DFT results

compound, symmetry, case, method, remark, result, measured
LaPdSn2, No. 63, -, r2SCAN meta-GGA, -, formation enthalpy -0.85 eV atom⁻¹, -
Li2CdGeS4, Pmn21, -, HSE06 hybrid DFT, -, calculated band gap 3.47 eV, optical gap 3.1 eV (diffuse-reflectance spectroscopy)
luzonite-type In0.25Ga0.75As, -, -, HSEsol, -, V/N 23.6 Å^3/atom, -
ZrIrBe, No. 51, -, r2SCAN meta-GGA, -, rigidity modulus 104 GPa; Young's modulus of elasticity 265 GPa, -
ilmenite-type CuVO3, No. 148, "(0001) face, slab: large", the study of adsorption in HSE06 (starting from r2SCAN's structures), -, E_ads of H2O (HSE06) -0.58 eV; E_ads of NH3 (HSE06) -0.97 eV; adsorption energy of H2O relative to that of NH3 at the HSE06 level 0.39 eV, -
Zr2Al3C4, No. 194, (0001) face, RPBE, -, RPBE ΔE_ads(*N) -0.48 eV, -
CeCrF6, Fm-3m, -, r2SCAN+U, -, mass density 3.41 g/cm³; energy relative to competing phases 66 meV per atom, -
Sc4ZrN5, No. 71, -, DFT-LDA, -, V/N 11.0 Å^3/atom, -
Tl2ZnSiTe4, No. 121, -, HSE06 hybrid DFT, -, calculated band gap 0.98 eV, -
lanthanum dysprosium oxide (LaDyO3), No. 62, -, HSE06 hybrid DFT, 4f levels left out, calculated band gap 6.30 eV, -
BaFe2O(PO4)2, No. 62, -, r2SCAN+U, -, V/N 13.5 Å^3/atom, -
CaMgTi2O6, R3, interstitial Ag, "the study of a defect (r2SCAN, against HSE06's band edges)", -, "defect formation energy at mid-gap under the most favorable growth conditions 3.81 eV; ΔE_f of the interstitial (E_F at mid-gap, μ of the pure element) 3.81 eV", -
CdZn4Te4S, Imm2, (100) surface, r2SCAN+rVV10, -, surface energy 0.46 J m-2, -
FeAl3Si2, Pbcn, interstitial B, r2SCAN meta-GGA, -, B binding energy (one added atom) -1.03 eV; relaxation volume Ω_rel of an interstitial boron atom 5.0 Å^3; Δμ_tot of the cell upon incorporation of a single B atom 0.00 μB, -
Sn8Te7S, R3m, -, r2SCAN+rVV10, -, formation enthalpy -0.29 eV atom⁻¹, -
Pb16Ti15RuO48, No. 139, -, r2SCANh, the magnetic order is undecided, maximum local magnetic moment 1.07 μB; saturation magnetic polarisation J_s 0.02 T, -